First-principles data

Calculations on Ag1 As4 B1 C4 in P-43m with LMBJ yield a hole effective mass (harmonic mean over directions) of 2.696 mₑ.
With r²SCAN, we obtain for C4H5N3O2 in P1 (-1% uniaxial strain along [010]) a hole effective mass (harmonic mean over directions) of 1.659 mₑ.
Calculations on NaBiHf2O6 in C2/m (on the lattice of NaBiTi2O6) with HSE (remark: doubtful) yield a hole effective mass (harmonic mean over directions) of 2.087 mₑ.
With HSE, we obtain for potassium hexabromostannate in I4/m (on the lattice of K2GeBr6) (remark: doubtful) a hole effective mass (harmonic mean over directions) of 1.423 mₑ.